Q: What does r2SCAN meta-GGA give for cubic Cr3 N1 Rh1 (Pm3̄m)?
A: The shear modulus μ is 100 GPa and the Young's modulus E is 248 GPa.

Task: estimate the r2SCAN meta-GGA result for Sr24HoIr7O48 (P-1) (remark: 4f moments left out; the magnetic order is undecided).
Answer: total magnetic moment per atom 0.00 μB/atom

Task: estimate the r2SCAN meta-GGA result for orthorhombic Ga3 Ir4 Mn1 (Pmmm).
Answer: vF (rms) 5.83 10⁵ m/s, ωp (E ∥ a) 4.36 eV, plasma energy along the b direction 2.77 eV and plasma frequency along the c axis 3.14 eV

Q: What does r²SCAN+rVV10 give for orthorhombic Ba1 Se4 Sm2 (Pnma)?
A: The E_form is -2.31 eV/atom.

Task: estimate the r²SCAN+U result for triclinic Ba8 Ca1 F32 Ni7 (P1).
Answer: bulk elastic modulus 62 GPa

Q: What does r2SCAN meta-GGA give for a (0 1 1̄) slab of triclinic Ga8 Hg1 Mg15 N32 P8 (P1)?
A: The surface energy γ is 1.41 J m⁻².

Task: estimate the r2SCAN meta-GGA result for a (1 1 1) slab of monoclinic Ni3 Rh1 Si4 (Pm) (spin polarisation off).
Answer: surface energy γ 1.91 J m⁻²

Q: What does r²SCAN+rVV10 give for monoclinic Ni1 S6 Ta2 (C2/m)?
A: The calculated density is 5.94 g/cm^3, the energy relative to competing phases is -6 meV/atom, the crystal binding energy relative to isolated atoms is 5.43 eV/atom and the density of states at the Fermi level is 0.13 per eV per atom.

Q: What does r2SCAN meta-GGA give for rhombohedral As4 Ba1 Mg6 O17 (R3̄m)?
A: The calculated density is 4.27 g/cm^3, the energy relative to competing phases is 154 meV/atom and the crystal binding energy relative to isolated atoms is 4.74 eV/atom.

Task: estimate the r²SCANh result for tetragonal As16 Be7 Li1 Sn8 (I4̄).
Answer: total magnetic moment per atom 0.00 μB/atom

Q: What does r2SCAN meta-GGA give for a (2 2 1) slab of L12 CrPd₃?
A: The surface energy γ is 1.76 J m⁻².

Q: What does r²SCAN+rVV10 give for rhombohedral Cd3 Cl8 Na2 (R3̄m)?
A: The bulk elastic modulus is 27 GPa.

Task: estimate the r²SCAN+rVV10 result for monoclinic Cd2 N1 Sb3 Sn2 (C2).
Answer: Wulff shape elongation 1.02, flatness of the minimum-surface-energy crystal shape 1.031, Wulff area fraction of the main facet family 26 %, Wulff-averaged surface energy 0.55 J m⁻², 5 nm particle formation energy 0.201 eV/atom and equilibrium morphology sphericity 0.94

Task: estimate the r2SCAN meta-GGA result for a (1 1 1) slab of monoclinic Li2 Si1 Te3 (Cc).
Answer: surface energy γ 0.31 J m⁻²

Q: What does r2SCAN meta-GGA give for a (1 2 1) slab of tetragonal Pd1 Zn4 (I4/m)?
A: The work function is 4.65 eV.

Task: estimate the r²SCAN+rVV10 result for CsLuHgTe3 (Cmcm).
Answer: bulk elastic modulus 24 GPa

Q: What does r2SCAN meta-GGA give for orthorhombic Ca1 O6 V3 (Immm)?
A: The maximum local moment m_max is 1.00 μ_B, the magnetisation μ0M is 0.22 T and the energy of the lowest non-ferromagnetic order relative to the ferromagnetic state is 14 meV per magnetic atom.

Task: estimate the r2SCAN meta-GGA result for a (2 1 0) slab of cubic Eu1 Pd4 Pr1 (F4̄3m).
Answer: surface energy γ 1.27 J m⁻²

Task: estimate the r2SCAN meta-GGA result for Sc2Sn3 (P-1).
Answer: mean atomic volume 23.6 Å³ per atom

Task: estimate the r2SCAN meta-GGA result for monoclinic Cd1 Cu2 S2 Se2 Sn1 (C2).
Answer: total magnetic moment per atom 0.00 μB/atom

Q: What does r2SCAN meta-GGA give for a (2 0 1̄) slab of monoclinic Ag1 Au1 Se1 (C2/m)?
A: The work function is 5.04 eV.

Task: estimate the r2SCAN meta-GGA result for trigonal Cs24 Ga1 O48 Pr8 Sb15 (P3m1).
Answer: E_form -2.09 eV/atom

Task: estimate the r²SCAN+rVV10 result for orthorhombic K2 Sn1 Te3 (Cmce).
Answer: calculated density 4.49 g/cm^3, energy relative to competing phases -18 meV/atom and crystal binding energy relative to isolated atoms 2.98 eV/atom

Task: estimate the r2SCAN meta-GGA result for a (1 0 2) slab of orthorhombic Sc2 Se3 (Fddd).
Answer: surface energy γ 0.58 J m⁻²

Q: What does r²SCAN+rVV10 give for a (0 0 1) slab of tetragonal La2 Sc1 Si2 (P4/mbm)?
A: The surface energy γ is 1.50 J m⁻².

Task: estimate the r2SCAN meta-GGA result for monoclinic Al24 O48 Ti1 Y7 (C2).
Answer: bulk elastic modulus 166 GPa

Q: What does r2SCAN meta-GGA give for orthorhombic Co3 Fe3 Si2 (Pmmm)?
A: The calculated density is 7.62 g/cm^3, the energy relative to competing phases is 65 meV/atom, the crystal binding energy relative to isolated atoms is 5.01 eV/atom and the density of states at the Fermi level is 0.26 per eV per atom.

Task: estimate the r2SCAN meta-GGA result for the (210) surface of Y8CoNi8Bi7 (F-43m).
Answer: surface energy γ 1.22 J m⁻²

Q: What does r2SCAN meta-GGA give for a (101̄0) slab of hexagonal N2 Sc3 Sn1 (P6₃/mmc)?
A: The work function is 3.07 eV.

Task: estimate the r2SCAN meta-GGA result for orthorhombic Ba1 Cu1 La1 S3 (Cmcm).
Answer: E_form -1.99 eV/atom

Q: What does r2SCAN meta-GGA give for a (1 1 1̄) slab of rhombohedral Mg17 Mo1 O27 Zn9 (R3m)?
A: The surface energy γ is 0.82 J m⁻².

Task: estimate the r2SCAN meta-GGA result for orthorhombic Rb2 Se4 W1 (Pnma).
Answer: electronic part of the relative permittivity at the r²SCAN level 4.67